* Y substituting for Ta in amorphous Ta<sub>2</sub>N, averaged over the different sites: r2SCAN (remark: not checked against measurements; a learned potential made the glass; only 1 site gave a value; sites were chosen for an easy hop of the host's atom) impurity–vacancy binding energy with a neighboring V_Ta (positive values mean attraction) 1.02 eV
* Pd substituting for Ta in amorphous Ni<sub>50</sub>Ta<sub>50</sub>, averaged over the different sites: RPBE on r2SCAN geometries (remark: not checked against measurements; a learned potential made the glass; only 2 sites gave a value; sites were chosen for an easy hop of the host's atom) impurity–vacancy binding energy with a neighboring V_Ta (positive values mean attraction) -0.15 eV, migration energy for exchange with a neighbouring Ta vacancy 0.36 eV